DFT results

r²SCAN ΔSCF on r²SCAN+rVV10 geometries run on bare wurtzite ZnO(10-10) surface, C atom (bonded to 2 H, O and C) of intact adsorbed EtOH, areal coverage of 0.75 per square nanometer finished: C 1s binding energy (referenced to the vacuum level of the adsorbate-free surface, calibrated to one measured line) = 292.03 eV
PBEsol ΔSCF on r²SCAN+rVV10 geometries run on adsorbate-free Cu (100) facet, C atom (bonded to 3 H and C; one of 2 alike) of intact adsorbed Ru(EtCp)2, areal coverage of 0.99 per square nanometer (remark: its lab check passed, but had no case like this; partly dissociated, with a bond stretched by over 18%) finished: C 1s BE (vs. EF, one-point calibration to experiment) = 285.09 eV
HSE06 ΔSCF on r²SCAN+rVV10 geometries run on (2×1)-reconstructed Si(100) surface with each dimer atom capped by one Br, C atom (in C2H6Ga; bonded to 3 H and Ga; one of 2 alike) of reacted GaMe3 (split into C2H6BrGa (with Br from the slab, with no bond to the surface) and CH3 (on Si)), areal coverage of 0.85 per square nanometer (remark: its lab check passed, but had no case like this; other products may be lower) finished: C 1s binding energy (referenced to the vacuum level of the adsorbate-free surface, calibrated to one measured line) = 289.09 eV
HSE06 ΔSCF on r²SCAN+rVV10 geometries run on monoclinic HfO2(001) hydroxylated to 7.6 bridged OH groups/nm², C atom (in C5HF6O2; bonded to H and 2 C) of reacted hexafluoroacetylacetone (enol) (split into C5HF6O2 (on Hf) and H (on O)), areal coverage of 0.95 per square nanometer (remark: its lab check passed, but had no case like this; other products may be lower) finished: C 1s binding energy (referenced to the vacuum level of the adsorbate-free surface, calibrated to one measured line) = 289.87 eV
PBEsol ΔSCF on r²SCAN+rVV10 geometries run on hydroxyl-covered anatase TiO2(001) with a terminal OH density of 4.7 × 10¹⁴ cm⁻², C atom (bonded to 2 H, C and Si) of intact adsorbed Si(nPr)(OMe)3, areal coverage of 0.78 per square nanometer (remark: its lab check passed, but had no case like this; the real surface's full reconstruction is left out) finished: C 1s binding energy (referenced to the vacuum level of the adsorbate-free surface, calibrated to one measured line) = 289.53 eV
r²SCAN ΔSCF on r²SCAN+rVV10 geometries run on a-Si3N4 with 4.3 NH2/nm² and 4.3 NH/nm², C atom (in a molecule with no bond to the surface; bonded to 3 H and Si; one of 6 alike) of intact adsorbed SiMe3(NHSiMe3), areal coverage of 0.86 per square nanometer (remark: its lab check passed, but had no case like this; one small patch, and a learned potential made the glass; the surface is metastable, as it has a lower form) finished: C 1s binding energy (referenced to the vacuum level of the adsorbate-free surface, calibrated to one measured line) = 288.27 eV
HSE06 ΔSCF on r²SCAN+rVV10 geometries run on amorphous SiO2 with 2.1 OSiMe3 and 2.1 OH per nm², C atom (in C4H8O; bonded to H, O and C, and to C of the surface) of reacted butanal (turned into C5H11O (with CH3 from the slab, on Si)), coverage 0.69 per nm² (remark: its lab check passed, but had no case like this; one small patch, and a learned potential made the glass; the surface is metastable, as it has a lower form; other products may be lower) finished: C 1s binding energy (referenced to the vacuum level of the adsorbate-free surface, calibrated to one measured line) = 291.26 eV
r²SCAN ΔSCF on r²SCAN+rVV10 geometries run on hydroxylated α-Al2O3(0001) (5.1 terminal OH/nm², 5.1 bridging OH/nm²), C atom (bonded to H and 2 C; one of 5 alike) of intact adsorbed aniline, areal coverage of 0.73 per square nanometer (remark: at best metastable, as a reacted form is lower; a bond of the surface opens) finished: C 1s binding energy (referenced to the vacuum level of the adsorbate-free surface, calibrated to one measured line) = 291.24 eV
HSE06 ΔSCF on r²SCAN+rVV10 geometries run on AlN(0001) with 75% F coverage relative to the top-layer Al sites, C atom (in C2H6In; bonded to 3 H and In) of reacted InMe3 (split into C2H6In (on Al and F) and CH3 (on Al)), areal coverage of 1.00 per square nanometer (remark: its lab check passed, but had no case like this; the slab has an unscreened polarization field; the slab's own field lowers the top's lines by roughly 0.55 eV against the substrate's; other products may be lower) finished: C 1s binding energy (referenced to the vacuum level of the adsorbate-free surface, calibrated to one measured line) = 290.18 eV
HSE06 ΔSCF on r²SCAN+rVV10 geometries run on a-InGaZnO4 (6.9 OH/nm²), C atom (in C12H33N4Zr; bonded to 2 H, N and C; one of 4 alike) of reacted Zr(NEtMe)4 (turned into C12H33N4Zr (with H from the slab, on Ga and O)), areal coverage of 0.43 per square nanometer (remark: its lab check passed, but had no case like this; one small patch, and a learned potential made the glass; the surface is metastable, as it has a lower form; other products may be lower) finished: C 1s binding energy (referenced to the vacuum level of the adsorbate-free surface, calibrated to one measured line) = 290.32 eV
HSE06 ΔSCF on r²SCAN+rVV10 geometries run on bare monoclinic ZrO2(-111), C atom (bonded to 3 H and Al, and to Zr of the surface) of intact adsorbed AlMe2Cl, coverage 0.75 per nm² (remark: its lab check passed, but had no case like this) finished: C 1s binding energy (referenced to the vacuum level of the adsorbate-free surface, calibrated to one measured line) = 288.63 eV
PBEsol ΔSCF on r²SCAN+rVV10 geometries run on bare TiN (100) substrate, C atom (in C5H5; bonded to H and 2 C, and to Ti of the surface; one of 2 alike) of reacted NiCp2 (split into C5H5Ni (on N) and C5H5 (on Ti)), areal coverage of 0.86 per square nanometer (remark: its lab check passed, but had no case like this; other products may be lower) finished: C 1s BE (vs. EF, one-point calibration to experiment) = 284.09 eV
r²SCAN ΔSCF on r²SCAN+rVV10 geometries run on adsorbate-free Ru (0001) facet, C atom (bonded to H and 2 C, and to Ru of the surface; one of 3 alike) of intact adsorbed ZrCp(NMe2)3, areal coverage of 0.99 per square nanometer (remark: its lab check passed, but had no case like this; partly dissociated, with a bond stretched by over 18%) finished: C 1s BE (vs. EF, one-point calibration to experiment) = 284.19 eV
PBEsol ΔSCF on r²SCAN+rVV10 geometries run on adsorbate-free Mo (110) facet, C atom (bonded to 3 H and C; C-C 1.51 Å; one of 3 alike) of intact adsorbed Hf(OEt)4, areal coverage of 0.65 per square nanometer (remark: its lab check passed, but had no case like this; a charge-transfer final state, so the main line may lie higher) finished: C 1s BE (vs. EF, one-point calibration to experiment) = 285.31 eV
RPBE ΔSCF on r²SCAN+rVV10 geometries run on Pt(111)-(2×2) with 0.25 ML of O in fcc sites, C atom (in C5H4N; bonded to H and 2 C; 3.1 Å above the adsorbate-free surface's top heavy atom; one of 2 alike) of reacted pyridine (split into C5H4N (on O and Pt) and H (on Pt)), areal coverage of 0.94 per square nanometer (remark: its lab check passed, but had no case like this; other products may be lower) finished: C 1s BE (vs. EF, one-point calibration to experiment) = 283.87 eV
HSE06 ΔSCF on r²SCAN+rVV10 geometries run on bare GaAs (110) substrate, C atom (bonded to 3 H and Si; one of 2 alike) of intact adsorbed SiMe2(NMe2)2, areal coverage of 0.74 per square nanometer (remark: its lab check passed, but had no case like this) finished: C 1s binding energy (referenced to the vacuum level of the adsorbate-free surface, calibrated to one measured line) = 289.57 eV
r²SCAN ΔSCF on r²SCAN+rVV10 geometries run on Ir(111)-(2×2) with 0.25 ML of O in fcc sites, C atom (bonded to 3 H and C; C-C 1.52 Å; one of 2 alike) of intact adsorbed tBuNH2, areal coverage of 0.98 per square nanometer (remark: its lab check passed, but had no case like this) finished: C 1s BE (vs. EF, one-point calibration to experiment) = 284.28 eV
r²SCAN ΔSCF on r²SCAN+rVV10 geometries run on adsorbate-free W (110) facet, C atom (in C8H21N2Si; bonded to 2 H, N and C; C-N 1.46 Å, C-C 1.52 Å; one of 2 alike) of reacted SiH2(NEt2)2 (split into C8H21N2Si (on W) and H (on W)), areal coverage of 0.67 per square nanometer (remark: its lab check passed, but had no case like this; other products may be lower; the hole is probably overscreened in this small cell; a charge-transfer final state, so the main line may lie higher) finished: C 1s BE (vs. EF, one-point calibration to experiment) = 285.99 eV
PBEsol ΔSCF on r²SCAN+rVV10 geometries run on bare Al(111), C atom (bonded to 2 F, and to 2 Al of the surface) of intact adsorbed CF2, coverage 0.91 per nm² (remark: its lab check passed, but had no case like this; at best metastable, as a reacted form is lower) finished: C 1s BE (vs. EF, one-point calibration to experiment) = 286.27 eV
HSE06 ΔSCF on r²SCAN+rVV10 geometries run on bare 4H-SiC(11-20), C atom (bonded to H and 2 C, and to Si of the surface) of intact adsorbed acetylacetone (enol), areal coverage of 0.93 per square nanometer (remark: at best metastable, as a reacted form is lower) finished: C 1s binding energy (referenced to the vacuum level of the adsorbate-free surface, calibrated to one measured line) = 289.09 eV, C 1s binding energy shift relative to the substrate peak = 1.19 eV